Relaxed structures from a DFT study of C on O's site next to interstitial Cu in Al2O3 (R-3c)

They can include metastable forms, forms that only their symmetry keeps from distorting, and reference structures, such as a clean host or a free molecule. Many lattices were held, and may come from another functional. Learned potentials proposed many of the starting structures, and made any amorphous part.

A supercell with the defect (76 Al, 1 C, 1 Cu and 113 O atoms, charge +1, net moment 2 μB), relaxed in HSE06:
191
Lattice="4.7596 10.9917 -4.3321 7.1393 -9.6178 -4.3321 -11.8989 -1.374 -4.3321" pbc="T T T"
Al 0.087 0.047 -11.018
Cu -2.288 -1.399 -10.908
Al 0.059 -2.79 -10.574
Al -2.323 1.444 -10.563
Al 2.405 1.397 -10.584
O -3.107 -5.373 -9.753
O 6.2 -0.005 -9.772
O -3.111 5.386 -9.751
O -0.933 -4.122 -9.743
O 1.674 -2.868 -9.736
O -3.117 -2.804 -9.744
O 4.028 -1.266 -9.749
O -3.266 0.016 -9.696
O 1.478 0.009 -9.729
O -0.699 1.273 -9.676
O 4.035 1.265 -9.746
O -3.104 2.874 -9.738
O 1.66 2.868 -9.737
O -0.918 4.128 -9.741
O -0.681 -1.322 -9.622
Al -4.765 -5.497 -8.904
Al 0.005 -5.503 -8.901
Al 2.392 -1.379 -8.89
Al 7.09 -1.395 -8.932
Al -4.755 2.753 -8.903
Al 0.016 2.77 -8.88
Al 4.761 2.754 -8.905
Al -2.39 6.867 -8.91
Al 9.426 0.031 -8.78
Al -2.365 -1.355 -8.636
Al -4.764 -8.243 -8.421
Al -2.367 -4.142 -8.409
Al 2.383 -4.127 -8.421
Al -4.777 0.01 -8.414
Al 0.031 0.022 -8.373
Al 4.749 0.006 -8.432
Al -2.373 4.124 -8.421
Al 2.387 4.12 -8.422
Al -4.766 8.239 -8.421
O 7.797 -0.094 -7.654
O -3.805 -9.586 -7.566
O -6.406 -8.327 -7.571
O -1.641 -8.348 -7.576
O 0.727 -6.755 -7.585
O -4.028 -6.748 -7.585
O -6.212 -5.484 -7.582
O -1.454 -5.5 -7.58
O 3.303 -5.493 -7.581
O -4.026 -4.22 -7.594
O 0.727 -4.232 -7.585
O 5.488 -4.234 -7.581
O -6.411 -2.633 -7.592
O 3.106 -2.64 -7.578
O 7.863 -2.628 -7.58
O 10.438 -1.476 -7.636
O 0.934 -1.371 -7.555
O 5.663 -1.383 -7.589
O -6.417 -0.112 -7.587
O 3.112 -0.112 -7.577
C 10.264 1.398 -7.635
O -4.025 1.483 -7.579
O 0.747 1.498 -7.553
O 5.474 1.49 -7.586
O -6.212 2.743 -7.587
O 8.061 2.747 -7.578
O -1.451 2.757 -7.57
O 3.306 2.752 -7.576
O -4.027 4.004 -7.583
O 0.736 4.014 -7.575
O 5.493 4.01 -7.581
O -6.399 5.595 -7.576
O -1.654 5.607 -7.583
O 3.111 5.605 -7.584
O -3.84 6.864 -7.583
O 0.917 6.855 -7.593
O -6.416 8.113 -7.554
O -1.661 8.123 -7.588
O -4.038 9.727 -7.579
O -1.666 -2.655 -7.521
O -3.845 -1.354 -7.533
O -1.625 -0.108 -7.507
Al 9.518 -2.825 -6.758
Al 7.103 1.408 -6.754
Al -2.379 -6.868 -6.737
Al 2.377 -6.866 -6.746
Al -7.14 -6.845 -6.741
Al -4.775 -2.752 -6.736
Al 0.016 -2.756 -6.721
Al 4.743 -2.761 -6.74
Al -7.141 1.373 -6.742
Al -2.376 1.398 -6.722
Al 2.394 1.378 -6.727
Al -4.741 5.481 -6.741
Al -0.005 5.492 -6.741
Al 4.764 5.494 -6.741
Al -2.393 9.605 -6.747
Al 2.326 -9.607 -6.311
Al -4.758 -5.499 -6.259
Al 0.005 -5.5 -6.255
Al 4.76 -5.496 -6.258
Al -7.153 -1.375 -6.26
Al 7.085 -1.389 -6.273
Al -9.519 2.724 -6.254
Al -4.764 2.747 -6.259
Al 4.752 2.756 -6.257
Al -2.389 6.863 -6.265
Al 2.377 6.851 -6.279
Al 7.137 6.871 -6.258
Al 2.384 -1.371 -6.247
Al 0.01 2.752 -6.243
Al -2.379 -1.374 -6.136
O 3.987 -9.713 -5.583
O 1.595 8.341 -5.492
O 3.822 9.582 -5.501
O 1.645 -8.131 -5.423
O 6.411 -8.122 -5.44
O -0.92 -6.866 -5.412
O 3.833 -6.872 -5.422
O -3.107 -5.608 -5.423
O 1.654 -5.608 -5.417
O 6.41 -5.605 -5.415
O -5.494 -4.013 -5.424
O -0.719 -4.015 -5.415
O 4.032 -4.011 -5.414
O -3.312 -2.76 -5.402
O 1.463 -2.75 -5.409
O 6.213 -2.751 -5.418
O -8.07 -2.75 -5.416
O -10.261 -1.49 -5.402
O -5.505 -1.493 -5.431
O -0.717 -1.488 -5.391
O 4.035 -1.486 -5.415
O -7.875 0.112 -5.417
O -3.115 0.123 -5.4
O 1.66 0.116 -5.409
O 6.423 0.12 -5.424
O -10.443 1.373 -5.41
O -5.693 1.373 -5.429
O -0.922 1.387 -5.41
O 3.843 1.376 -5.413
O -7.87 2.637 -5.415
O -3.111 2.642 -5.417
O 1.659 2.638 -5.405
O 6.418 2.635 -5.418
O -5.489 4.232 -5.416
O -0.725 4.235 -5.41
O 4.034 4.234 -5.416
O -3.3 5.49 -5.418
O 1.457 5.498 -5.409
O 6.218 5.495 -5.415
O -0.741 6.745 -5.421
O 4.028 6.754 -5.426
O 6.404 8.355 -5.412
Al 4.743 -8.258 -4.618
Al -2.376 -4.138 -4.583
Al 2.384 -4.126 -4.571
Al -9.52 0 -4.568
Al -4.783 -0.001 -4.599
Al 0.013 0.017 -4.574
Al 4.759 0 -4.573
Al -2.378 4.126 -4.572
Al 2.383 4.118 -4.573
Al 4.757 8.239 -4.584
Al 2.382 -6.866 -4.096
Al -4.781 -2.772 -4.104
Al 0.018 -2.752 -4.088
Al 4.755 -2.745 -4.091
Al -7.146 1.379 -4.097
Al -2.394 1.396 -4.094
Al 2.384 1.374 -4.085
Al -0.002 5.486 -4.092
Al 4.769 5.488 -4.098
O 3.109 -5.382 -3.251
O -1.656 -2.872 -3.286
O -4.062 -1.27 -3.315
O -6.236 -0.005 -3.264
O -1.452 0.013 -3.291
O -4.06 1.274 -3.282
O 3.118 5.353 -3.254
O 0.925 -4.123 -3.246
O 3.107 -2.86 -3.248
O 0.733 -1.258 -3.25
O 3.302 -0.002 -3.246
O 0.732 1.264 -3.249
O -1.656 2.865 -3.249
O 3.109 2.853 -3.245
O 0.925 4.124 -3.243
Al -2.4 -1.366 -2.584
Al 2.378 -1.375 -2.405
Al -0.002 2.749 -2.407
Al 0.003 0.004 -1.935

A supercell with the defect (76 Al, 1 C, 1 Cu and 113 O atoms, charge +1), relaxed in HSE06:
191
Lattice="4.7596 10.9917 -4.3321 7.1393 -9.6178 -4.3321 -11.8989 -1.374 -4.3321" pbc="T T T"
Al 0.023 -0.001 -11.09
Al 0.021 -2.772 -10.598
Al -2.368 1.392 -10.586
Al 2.386 1.378 -10.591
O -3.111 -5.391 -9.751
O -0.919 -4.135 -9.756
O -3.103 -2.876 -9.79
O -0.701 -1.272 -9.805
O -3.306 0.009 -9.784
O 1.473 -0.006 -9.76
O -0.704 1.269 -9.771
O -0.923 4.118 -9.75
O 1.657 -2.866 -9.75
O 4.033 -1.261 -9.746
O 6.213 0.008 -9.729
O 4.029 1.266 -9.741
O -3.105 2.856 -9.737
O 1.656 2.859 -9.749
O -3.113 5.376 -9.75
Al -2.361 -1.372 -9.074
Al -4.766 -5.5 -8.909
Al 0.004 -5.498 -8.908
Al 2.391 -1.382 -8.911
Al 7.121 -1.379 -8.888
Al 0.006 2.747 -8.912
Al -4.754 2.755 -8.895
Al 4.748 2.756 -8.889
Al -2.401 6.853 -8.907
Al 0.042 0.01 -8.464
Al -4.756 -8.242 -8.427
Al -2.384 -4.141 -8.444
Al 2.383 -4.125 -8.426
Al -4.763 0.002 -8.425
Al 4.759 0.009 -8.415
Al -2.372 4.113 -8.421
Al 2.381 4.11 -8.423
Al -4.753 8.24 -8.426
Al 9.518 0.001 -8.292
O -1.623 -2.644 -7.65
O -3.863 -1.438 -7.7
O -1.623 -0.107 -7.722
O -3.831 -9.619 -7.594
O -6.409 -8.351 -7.582
O -1.656 -8.353 -7.577
O -4.033 -6.76 -7.585
O 0.715 -6.749 -7.569
O -6.221 -5.498 -7.584
O -1.463 -5.49 -7.574
O 3.299 -5.485 -7.569
O -4.034 -4.239 -7.59
O 0.73 -4.235 -7.583
O 5.49 -4.226 -7.583
O -6.425 -2.643 -7.584
O 3.11 -2.636 -7.582
O 7.861 -2.641 -7.582
O 0.933 -1.373 -7.597
O 5.679 -1.374 -7.58
O 10.452 -1.387 -7.569
O -6.404 -0.121 -7.566
O 3.115 -0.111 -7.581
O 7.857 -0.114 -7.556
O 0.752 1.49 -7.597
O 5.484 1.495 -7.572
O 10.255 1.497 -7.563
O -6.203 2.739 -7.577
O -1.433 2.751 -7.587
O 3.306 2.755 -7.575
O 8.061 2.761 -7.572
O -4.024 3.999 -7.583
O 0.739 4.02 -7.58
O 5.484 4.018 -7.564
O -6.405 5.6 -7.585
O -1.651 5.605 -7.582
O 3.108 5.625 -7.585
O -3.843 6.859 -7.587
O 0.934 6.874 -7.582
O -6.4 8.123 -7.596
O -1.674 8.121 -7.57
O -4.031 9.729 -7.582
O -3.999 1.45 -7.536
Al -4.79 -2.764 -6.752
Al 0.021 -2.752 -6.767
Al -7.142 -6.867 -6.738
Al -2.385 -6.871 -6.74
Al 2.363 -6.844 -6.715
Al 9.516 -2.767 -6.747
Al 4.758 -2.749 -6.74
Al -7.134 1.372 -6.73
Al -2.287 1.362 -6.727
Al 2.392 1.376 -6.741
Al 7.129 1.389 -6.735
Al -4.751 5.483 -6.739
Al -0.007 5.497 -6.736
Al 4.762 5.499 -6.73
Al -2.394 9.612 -6.725
Al -2.402 -1.357 -6.606
Al -4.768 -5.509 -6.267
Al -0.008 -5.492 -6.258
Al 4.755 -5.495 -6.256
Al -7.158 -1.383 -6.255
Al 2.394 -1.37 -6.268
Al 7.122 -1.377 -6.253
Al -9.521 2.739 -6.255
Al 0.035 2.776 -6.263
Al -2.383 6.87 -6.258
Al 7.14 6.868 -6.256
Al 2.346 -9.579 -6.22
Al -4.741 2.736 -6.247
Al 4.764 2.756 -6.244
Al 2.37 6.847 -6.242
O -3.299 -2.807 -5.462
O -0.69 -1.439 -5.474
O 1.629 -8.113 -5.382
O 6.4 -8.137 -5.42
O -0.929 -6.858 -5.405
O 3.83 -6.856 -5.397
O -3.118 -5.626 -5.42
O 1.64 -5.596 -5.408
O 6.409 -5.61 -5.417
O -5.498 -4.032 -5.412
O -0.734 -3.985 -5.413
O 4.032 -4.008 -5.415
O -8.075 -2.76 -5.417
O 1.461 -2.744 -5.419
O 6.214 -2.75 -5.414
O -10.243 -1.487 -5.419
O -5.533 -1.541 -5.39
O 4.032 -1.487 -5.418
C -3.122 0.026 -5.41
O -7.871 0.11 -5.41
O 1.681 0.119 -5.421
O 6.4 0.118 -5.424
O -10.447 1.368 -5.418
O -5.708 1.389 -5.397
O -0.85 1.419 -5.426
O 3.849 1.381 -5.407
O -7.877 2.639 -5.409
O 1.675 2.643 -5.414
O 6.417 2.642 -5.398
O -3.101 2.693 -5.409
O -5.484 4.23 -5.415
O -0.718 4.25 -5.416
O 4.033 4.243 -5.41
O -3.301 5.507 -5.415
O 1.46 5.493 -5.412
O 6.215 5.5 -5.41
O -0.725 6.765 -5.422
O 4.026 6.771 -5.425
O 1.663 8.333 -5.353
O 6.403 8.355 -5.429
O 3.841 9.641 -5.372
O 3.999 -9.725 -5.342
Al 4.754 -8.219 -4.555
Al -2.385 -4.182 -4.592
Al 2.393 -4.127 -4.574
Al -9.519 -0.001 -4.573
Al 4.762 -0.002 -4.573
Al 0.051 0.065 -4.6
Al 2.386 4.124 -4.566
Al -2.369 4.154 -4.571
Al 4.771 8.238 -4.567
Al -4.858 -0.011 -4.547
Cu -2.38 -1.342 -4.362
Al 2.371 -6.865 -4.075
Al -4.818 -2.792 -4.086
Al 0.056 -2.758 -4.101
Al 4.754 -2.751 -4.096
Al -7.159 1.392 -4.083
Al 2.403 1.386 -4.089
Al -2.469 1.456 -4.099
Al 0.003 5.495 -4.09
Al 4.768 5.485 -4.086
O 3.101 -2.859 -3.255
O 0.709 -1.245 -3.258
O 3.112 5.38 -3.254
O 3.105 -5.38 -3.243
O 0.923 -4.123 -3.249
O -1.641 -2.807 -3.24
O -4.059 -1.322 -3.155
O -6.236 -0.002 -3.235
O -1.512 0.034 -3.223
O 3.299 0 -3.247
O -4.072 1.281 -3.169
O 0.73 1.262 -3.248
O -1.658 2.875 -3.245
O 3.116 2.862 -3.242
O 0.925 4.12 -3.25
Al 2.378 -1.377 -2.41
Al -0.007 2.755 -2.41
Al -2.409 -1.362 -2.12
Al 0.023 0.011 -1.916
